Calculated properties

formula & symmetry & functional & interband contribution to ε2 at 0.5 eV & interband contribution to ε2 at 0.75 eV & interband contribution to ε2 at 1 eV & interband contribution to ε2 at 1.25 eV & interband contribution to ε2 at 1.5 eV & interband contribution to ε2 at 2 eV \\
\hline
cubic CuZn7 & Fm-3m & r2SCAN & 26 & 37 & 62 & 49 & 33 & 13 \\